Simulation summary

Within DFT (PBEsol), orthorhombic LaScO3 in Pnma (+3% uniaxial strain along [001], other dimensions held) is found to have a mean distance to the nearest neighbour of 2.170 Å, a shortest distance from La to its first shell of neighbours of 2.404 Å and a longest distance from La to its first shell of neighbours of 2.908 Å.
A freestanding sheet of MoReS₄ (in-plane strain: -0.8%, biaxial) was studied in DFT (PBE), where its mean distance to the nearest neighbour equals 2.395 Å, its height between the outermost atoms equals 3.298 Å, its shortest distance from Mo to its first shell of neighbours equals 2.407 Å and its longest distance from Mo to its first shell of neighbours equals 2.460 Å.
Within DFT (r2SCAN), Ta₂VC₃ in Immm, no. 71 ((001) in-plane biaxial strain of +2.4%, no out-of-plane cell relaxation) is found to have a mean distance to the nearest neighbour of 2.202 Å, a shortest distance from V to its first shell of neighbours of 2.197 Å and a longest distance from V to its first shell of neighbours of 2.246 Å.
Within DFT (PBEsol), Nb₄Te₃ in R3̄m, no. 166 (in the Bi₄Te₃ lattice) is found to have a mean distance to the nearest neighbour of 2.748 Å and a mean distance from the Nb site to its first shell of neighbours of 2.760 Å.
Within DFT (PBE), MnFeAs in P-62m (+1.5% biaxial strain in the (10-10) plane) (remark: doubtful: the result may have an error that comes from the set-up or the analysis) is found to have a mean distance to the nearest neighbour of 2.431 Å.
Within DFT (PBEsol), Ga₃AlN₄ in P3m1, no. 156 ((101̄0) in-plane biaxial strain of +1%, no out-of-plane cell relaxation) is found to have a mean distance to the nearest neighbour of 1.936 Å, a shortest distance from Al to its first shell of neighbours of 1.911 Å and a longest distance from Al to its first shell of neighbours of 1.928 Å.
SnBi₂Te₄ in I4̄m2, no. 119 (in the GeBi₂Te₄ lattice) was studied in DFT (PBE), where its mean distance to the nearest neighbour equals 3.087 Å and its mean distance from the Sn site to its 6 nearest neighbours equals 3.099 Å.
Within DFT (PBE), ZrFe₆Ge₆ in P6/mmm, no. 191 (+1.5% shear deformation between [11̄00] and [112̄0]) is found to have a mean distance to the nearest neighbour of 2.523 Å, a shortest distance from Ge to its first shell of neighbours of 2.486 Å and a longest distance from Ge to its first shell of neighbours of 2.771 Å.
A freestanding sheet of GeSb₂S₄ (in-plane strain: -0.5%, biaxial) was studied in rev-vdW-DF2, where its mean distance to the nearest neighbour equals 2.652 Å, its height between the outermost atoms equals 10.11 Å, its shortest distance from Ge to its first shell of neighbours equals 2.505 Å and its longest distance from Ge to its first shell of neighbours equals 2.505 Å.
Within DFT (PBEsol), a sheet of MoS2 (-0.8% biaxial strain in its plane) is found to have a mean distance to the nearest neighbour of 2.386 Å, a height between the outermost atoms of 3.135 Å, a shortest distance from Mo to its first shell of neighbours of 2.386 Å and a longest distance from Mo to its first shell of neighbours of 2.386 Å.
Within DFT (PBE), TiVCrN₃ in P3m1, no. 156 (in the TiVMoN₃ lattice) is found to have a mean distance to the nearest neighbour of 2.100 Å and a mean distance from the Cr site to its 6 nearest neighbours of 2.105 Å.
Within DFT (PBEsol), Ti3SiO8 in Cmmm (+3.6% shear strain between [010] and [100]) is found to have a mean distance to the nearest neighbour of 1.858 Å, a shortest distance from O to its first shell of neighbours of 1.788 Å and a longest distance from O to its first shell of neighbours of 1.979 Å.
Within DFT (PBEsol), YRu₄Al₈ in I4/mmm, no. 139 (in the YFe₄Al₈ lattice) is found to have a mean distance to the nearest neighbour of 2.576 Å and a mean distance from the Ru site to its 10 nearest neighbours of 2.552 Å.
δ′-Ti₂N in I4₁/amd, no. 141 ((100) in-plane biaxial strain of +2%, no out-of-plane cell relaxation) was studied in DFT (PBEsol), where its mean distance to the nearest neighbour equals 2.050 Å, its shortest distance from Ti to its first shell of neighbours equals 2.049 Å and its longest distance from Ti to its first shell of neighbours equals 2.104 Å.
Within DFT (PBE), orthorhombic LiInS₂ (+1.5% shear deformation between [100] and [010]) is found to have a mean distance to the nearest neighbour of 2.465 Å, a shortest distance from S to its first shell of neighbours of 2.451 Å and a longest distance from S to its first shell of neighbours of 2.502 Å.
Within DFT (PBEsol), GaAl3AsSb3 in Cm (on the lattice of GaAl3PSb3) is found to have a mean distance to the nearest neighbour of 2.542 Å and a mean distance from the As site to its 4 nearest neighbours of 2.483 Å.
Within DFT (LDA), beta-TaNO in P2₁/c, no. 14 ((010) in-plane biaxial strain of +1.6%, no out-of-plane cell relaxation) is found to have a mean distance to the nearest neighbour of 2.026 Å, a shortest distance from N to its first shell of neighbours of 2.055 Å and a longest distance from N to its first shell of neighbours of 2.172 Å.
Within DFT (PBE), Ta7WC6Si2 in Cm (+1.6% uniaxial strain along [001], other dimensions held) is found to have a mean distance to the nearest neighbour of 2.164 Å, a shortest distance from Si to its first shell of neighbours of 2.152 Å and a longest distance from Si to its first shell of neighbours of 2.621 Å.
KMgSb in P4/nmm, no. 129 ((001) in-plane biaxial strain of -4.5%, no out-of-plane cell relaxation) was studied in DFT (LDA), where its mean distance to the nearest neighbour equals 3.018 Å, its shortest distance from K to its first shell of neighbours equals 3.399 Å and its longest distance from K to its first shell of neighbours equals 3.663 Å.
Within DFT (r2SCAN), ZnInAlO₄ in Imma, no. 74 (+1.12% shear deformation between [100] and [001]) is found to have a mean distance to the nearest neighbour of 1.969 Å, a shortest distance from In to its first shell of neighbours of 2.126 Å and a longest distance from In to its first shell of neighbours of 2.163 Å.
Within DFT (PBE), CuAu-I-type Ga₂AsSb (+1% strain along the [001] axis, no transverse cell relaxation) is found to have a mean distance to the nearest neighbour of 2.574 Å, a shortest distance from Sb to its first shell of neighbours of 2.663 Å and a longest distance from Sb to its first shell of neighbours of 2.663 Å.
monoclinic Cu₂SnS₃ ((100) in-plane biaxial strain of +1.6%, no out-of-plane cell relaxation) was studied in DFT (PBEsol), where its mean distance to the nearest neighbour equals 2.320 Å, its shortest distance from Sn to its first shell of neighbours equals 2.432 Å and its longest distance from Sn to its first shell of neighbours equals 2.543 Å.
V₃PdCu₃Mg in P4mm, no. 99 ((001) in-plane biaxial strain of +2.4%, no out-of-plane cell relaxation) was studied in DFT (PBEsol), where its mean distance to the nearest neighbour equals 2.592 Å, its shortest distance from Mg to its first shell of neighbours equals 2.615 Å and its longest distance from Mg to its first shell of neighbours equals 2.839 Å.
IrCoAl2 in P4/mmm (+2% uniaxial strain along [110], other dimensions held) was studied in DFT (PBEsol), where its mean distance to the nearest neighbour equals 2.499 Å, its shortest distance from Co to its first shell of neighbours equals 2.475 Å and its longest distance from Co to its first shell of neighbours equals 2.509 Å.